DFT results

Within r²SCAN, H_i defect in amorphous In-Mg-Zn oxide, cation ratio In:Mg:Zn = 3:1:2 (charge -1, as a hydroxyl whose O is bonded to Mg at 2.20 Å, In at 2.30 Å, with the next O 2.45 Å from H) (remark: a learned potential made the glass; this method's wavenumbers just missed their lab check) is found to have a harmonic O–H bond-stretching wavenumber of 3750 cm⁻¹, a length of the O–H bond of 0.966 Å and a Bader charge of the hydrogen atom of 0.53 e. H_i defect in amorphous In-Al-Zn oxide, cation ratio In:Al:Zn = 3:1:2 (charge +1, as a hydroxyl whose O is bonded to In at 2.10 Å, In at 2.25 Å, with the next O 1.79 Å from H) was studied in r²SCAN (remark: a learned potential made the glass; this method's wavenumbers just missed their lab check), where its harmonic O–H bond-stretching wavenumber equals 3284 cm⁻¹, its length of the O–H bond equals 0.987 Å and its Bader charge of the hydrogen atom equals 0.60 e.